Calculated properties

PBEsol predicts that HfPd$_2$Cu (Pmmn, no. 59) has a ΔH$_f$ of -0.6 eV/atom. HSE06 predicts that Hf substituting for Sc (next to 7 Cu, 6 Sc and 1 Zn) in Sc$_6$Cu$_5$Zn (Cmmm, no. 65) (1-in-18 replacement) has a density of electronic states g(E) within roughly 0.4 eV on either side of the Fermi level of 0.554 states/eV per atom. HSE06 predicts that vanadium substituting for Si (site 4 of 4) in silicon(IV) oxide (SiO$_2$) (C2, no. 5) (25% V doping) (remark: doubtful) has a calculated widest DOS gap near the Fermi level E$_F$ of 2.805 eV and a calculated electronic gap between occupied and empty levels of 2.805 eV. Measurements on undoped SiO2 (quartz, P3121) find a band gap of 9.0 eV (approximate). r²SCAN+rVV10 predicts that a (110) slab of Rb$_2$NaNiF$_6$ (Fm$\bar{3}$m, no. 225) (film 5.9 angstroms in thickness) has an ionization energy of 6.3 eV. MEAM (force field) gives MnCoFe$_6$Ni$_{16}$ (Cmmm, no. 65) a bulk modulus of 184 GPa. HSE06 gives Mn substituting for Hf (next to 6 Au and 4 Rh) in Hf$_2$RhAu$_3$ (P4mm, no. 99) (1-in-8 replacement) a density of electronic states g(E) within roughly 0.4 eV on either side of the Fermi level of 0.337 states/eV per atom, a spin polarisation of the electronic states near the Fermi level of 5.31 %, a total spin magnetic moment of the cell of 4.858 μB and a maximum local spin moment of 4.516 μB. SCAN+rVV10 predicts that Ta$_5$MoIr$_6$ (Cm, no. 8) (short dopant–dopant distance) (remark: doubtful: it includes the strain energy of another functional's geometry) has an E(pair) − E(isolated defects) of 0.126 eV. HSE06 predicts that a (100) slab of BaCaSb (P4/nmm, no. 129) (film 12.3 angstroms in thickness) has an E$_{vac}$ − E$_F$ of 2.7 eV. rev-vdW-DF2 predicts that a (001) slab of PtSbSe (P2$_1$3, no. 198) (film 9.5 angstroms in thickness) has a density of electronic states g(E) within roughly 0.2 eV on either side of the Fermi level of 0.357 states/eV per atom. r2SCAN gives Y2Zn2In (P4/mbm) a density of electronic states g(E) within roughly 0.4 eV on either side of the Fermi level of 0.668 states/eV per atom. HSEsol gives Sc$_6$In$_2$N (Fm$\bar{3}$m, no. 225) a density of electronic states g(E) within roughly 0.4 eV on either side of the Fermi level of 0.716 states/eV per atom. r2SCAN predicts that Co substituting for Cu in TiCu$_2$ (Fd$\bar{3}$m, no. 227) (1-in-16 replacement) (remark: doubtful) has a density of electronic states g(E) within roughly 0.4 eV on either side of the Fermi level of 0.808 states/eV per atom, a spin polarisation of the electronic states near the Fermi level of 18.84 %, a total spin magnetic moment of the cell of 13.66 μB and a maximum local spin moment of 1.401 μB. HSE06 gives a (101) slab of La$_2$Rh$_2$Pd (P4/mbm, no. 127) (film 12.0 angstroms in thickness) (remark: doubtful: it includes the strain energy of another functional's geometry) a surface formation energy of 0.9 J m-2. r2SCAN predicts that Pb substituting for In in wolframite-type indium orthovanadate (P2/c, no. 13) (1-in-4 replacement) has a cell length a of 4.790 Å, a b of 5.654 Å, a unit-cell edge length c of 4.982 Å, a mean dopant-site bond length (CN = 6) of 2.290 Å and an atomic volume change ΔΩ/Ω$_0$ of 2.300 %. r2SCAN predicts that neutral As on the In site (next to 3 As and 1 P) in InAl$_2$PAs$_2$ (P3m1, no. 156) (48-atom cell, chemical potentials of the pure elements) has a formation enthalpy of 1.8 eV. r2SCAN predicts that Bi substituting for W (4-fold site) in La2W3O12 (C2/c) (1 in 6) has a cell length a of 7.978 Å, a b of 11.81 Å, a unit-cell edge length c of 11.60 Å, a mean dopant-site bond length (CN = 4) of 2.011 Å and an atomic volume change ΔΩ/Ω$_0$ of 0.272 %. r²SCAN+SOC gives Ge substituting for In (next to 2 As and 2 P) in In$_5$GaP$_4$As$_2$ (P$\bar{4}$m2, no. 115) (1-in-10 replacement) a substitutional energy of 1.5 eV. HSE06 predicts that Be substituting for Al (site 1 of 3) in MoAl$_5$ (P6$_3$22, no. 182) (1-in-40 replacement) has a substitutional energy of 0.9 eV. r2SCAN gives a (110) slab of WPd$_8$ (I4/mmm, no. 139) (film 11.6 angstroms in thickness) an average nearest-neighbor distance of 2.679 Å, a z$_{max}$ − z$_{min}$ of the slab's atomic positions of 9.654 Å and a closest atom–atom distance of 2.652 Å. vdW-DF3-opt2 gives a (11$\bar{2}$0)-oriented slab of ordered Sc$_2$In$_{0.5}$Al$_{0.5}$ (ca. 7 Å thick, outermost aluminum exchanged for germanium) an E$_{vac}$ − E$_F$ of 3.9 eV. r2SCAN gives a (110) slab of KNa$_2$P (Fm$\bar{3}$m, no. 225) (film 12.7 angstroms in thickness) a calculated E$_g$^dir of 0.785 eV. r2SCAN predicts that Sc$_2$BiSe (R$\bar{3}$m, no. 166) has a density of electronic states g(E) within roughly 0.4 eV on either side of the Fermi level of 0.492 states/eV per atom. PBEsol predicts that a (100) slab of Ta$_4$AlSi (I422, no. 97) (film 6.2 angstroms in thickness) has a density of electronic states g(E) within roughly 0.2 eV on either side of the Fermi level of 1.154 states/eV per atom. r2SCAN gives neutral Ge on the Ir site (4-fold site) in La$_2$AgIr$_3$Ge$_4$ (C222, no. 21) (30-atom cell, chemical potentials of the pure elements) a formation enthalpy of 0.2 eV. PBEsol gives a neutral Al vacancy defect (10-fold site) in CaFe$_4$Al$_8$ (I4/mmm, no. 139) (26-atom cell, chemical potentials of the pure elements) (remark: doubtful: it relaxed to a cell whose proportions differ from the given one's by over 8%) a formation enthalpy of 2.6 eV. r2SCAN gives N substituting for O (site 2 of 4) in Ti$_3$SnO$_8$ (P2, no. 3) (1-in-32 replacement) a cell length a of 4.603 Å, a b of 5.595 Å, a unit-cell edge length c of 4.985 Å, a mean dopant-site bond length (CN = 3) of 2.033 Å and an atomic volume change ΔΩ/Ω$_0$ of 0.474 %. PBEsol predicts that a neutral In vacancy defect (6-fold site) in PtAu$_3$In$_2$ (C2/m, no. 12) (supercell of 36 atoms) has a density of electronic states g(E) within roughly 0.4 eV on either side of the Fermi level of 0.350 states/eV per atom. PBEsol predicts that the neutral Au self-interstitial in Au$_9$CuIn$_2$ (P4/mmm, no. 123) (24-atom cell, chemical potentials of the pure elements) has a formation enthalpy of 2.4 eV. PBEsol predicts that a (110) slab of Rb$_2$Ni$_3$S$_4$ (Fmmm, no. 69) (film 10.0 angstroms in thickness) has a surface formation energy of 0.9 J m-2. r²SCAN+SOC predicts that Ca$_2$Ir$_3$ZnGa$_4$ (P$\bar{4}$m2, no. 115) has a density of electronic states g(E) within roughly 0.4 eV on either side of the Fermi level of 0.444 states/eV per atom. GW (G0W0@r²SCAN) predicts that a neutral Cl vacancy defect (site 1 of 3) in caesium tetrachloroaluminate (CsAlCl$_4$) (Pnma, no. 62) (supercell of 24 atoms) has a calculated electronic gap between occupied and empty levels of 4.149 eV. PBEsol gives Au substituting for Pd (site 2 of 2) in Ti$_3$Pd$_4$Ag (Pmma, no. 51) (1-in-16 replacement) a substitutional energy of 0.3 eV.